Calculated properties

Compound  Symmetry  Method  Hole effective mass (harmonic mean over directions) [m₀]
Ta2SnTiO8  I-42m, #121  r2SCAN+rVV10  3.894